First-principles data

Calculations on the 193Ir nuclear gamma resonance (NGR) spectrum of IrPuCsO$_{6}$ in C2/m, monoclinic with r2SCAN meta-GGA yield an iridium isomer shift referenced to metallic iridium of 0.38 mm/s. Calculations on Ir-193 Moessbauer spectrometry of silver bismuth iridium oxide AgBi2IrO8 in Cmmm, no. 65 with r2SCAN meta-GGA yield an iridium isomer shift referenced to metallic iridium of 0.27 mm/s. Calculations on the 193Ir nuclear gamma resonance (NGR) spectrum of IrMgKCl$_{6}$ in P-31c, trigonal with r2SCAN+rVV10 yield an iridium isomer shift referenced to metallic iridium of -2.04 mm/s. Calculations on the 193Ir nuclear gamma resonance (NGR) spectrum of Ir$_{3}$RhCa$_{2}$ in R-3m, rhombohedral with r2SCAN meta-GGA yield an iridium isomer shift referenced to metallic iridium of 1.50 mm/s. With r2SCAN meta-GGA, we obtain for the 193Ir nuclear gamma resonance (NGR) spectrum of Zn$_{3}$AuPtIrZr$_{3}$ in P-6, hexagonal an iridium isomer shift referenced to metallic iridium of 1.97 mm/s. Calculations on the 193Ir nuclear gamma resonance (NGR) spectrum of IrY$_{2}$O$_{6}$ in P4$_{2}$/mnm, tetragonal with r2SCAN meta-GGA yield an iridium isomer shift referenced to metallic iridium of 0.81 mm/s. Calculations on the 193Ir nuclear gamma resonance (NGR) spectrum of In$_{2}$Cu$_{2}$PdIrTi$_{2}$ in P-4m2, tetragonal with r2SCAN meta-GGA yield an iridium isomer shift referenced to metallic iridium of 0.83 mm/s. With r2SCAN meta-GGA, we obtain for the 193Ir nuclear gamma resonance (NGR) spectrum of Zn$_{2}$IrMgBa in P4/mmm, tetragonal an iridium isomer shift referenced to metallic iridium of 0.51 mm/s. Calculations on the 193Ir nuclear gamma resonance (NGR) spectrum of Ir$_{2}$NiSe$_{4}$ in Fd-3m, cubic with r2SCAN meta-GGA yield an iridium isomer shift referenced to metallic iridium of -0.52 mm/s. With r2SCAN meta-GGA, we obtain for the 193Ir nuclear gamma resonance (NGR) spectrum of Al$_{4}$Pt$_{3}$IrY$_{2}$ in P-4m2, tetragonal an iridium isomer shift referenced to metallic iridium of 0.19 mm/s. Calculations on the 193Ir nuclear gamma resonance (NGR) spectrum of SnIn$_{2}$Ir$_{2}$RhY$_{3}$ in Amm2, orthorhombic with r2SCAN meta-GGA yield an iridium isomer shift referenced to metallic iridium of 1.22 mm/s. Calculations on the 193Ir Mössbauer spectrum of Ti2Fe2CoIrAl2 in P-4m2 with r2SCAN meta-GGA yield an iridium isomer shift referenced to metallic iridium of 1.06 mm/s. With r2SCAN meta-GGA, we obtain for the 193Ir Mössbauer spectrum of La2IrGa2 in C2/m an iridium isomer shift referenced to metallic iridium of 1.14 mm/s. With r2SCAN+rVV10, we obtain for the 193Ir nuclear gamma resonance (NGR) spectrum of IrSr$_{3}$Ba in Cmcm, orthorhombic an iridium isomer shift referenced to metallic iridium of 2.92 mm/s. With r2SCAN meta-GGA, we obtain for the 193Ir nuclear gamma resonance (NGR) spectrum of IrNiAgF$_{6}$ in P-31c, trigonal an iridium isomer shift referenced to metallic iridium of -3.09 mm/s. With r2SCAN meta-GGA, we obtain for the 193Ir nuclear gamma resonance (NGR) spectrum of Cu$_{2}$IrLa$_{2}$ in C2/m, monoclinic an iridium isomer shift referenced to metallic iridium of 2.20 mm/s.